First-principles data

Formula  Symmetry  Case  Method  Result
orthorhombic Co6IrNi5  Cmmm  -  HSE12  near-Fermi-level density of states (DOS, window half-width ≈ 0.4 eV) 0.296 states/eV per atom; near-E_F spin polarization -40.38 %; maximum local spin moment 2.242 μ_B
monoclinic Mo4NbV  P21/m  +1.2% (001) biaxial strain  HSE06  near-Fermi-level density of states (DOS, window half-width ≈ 0.4 eV) 0.446 states/eV per atom; strain energy E_s 5.295 meV atom⁻¹; average in-plane stress (tensile positive) 4.643 GPa